DFT results

## barium thorium copper selenide (Ba2ThCu2Se5) (space group C2/m), (010) surface plane, 6.3 Å film
r2SCAN+D3(BJ)-ATM results
specific surface energy: 0.92 J m⁻²

## LaTiNi2Ge2 (space group P-3m1), (11-20) surface, 8.2 Å film
SevenNet-l3i5 (machine-learned potential) results
specific surface energy: 1.19 J m⁻²